Simulation summary

Na5LiTePo2 (space group Imm2) by r2SCAN meta-GGA -> conduction-band effective mass 0.20 m0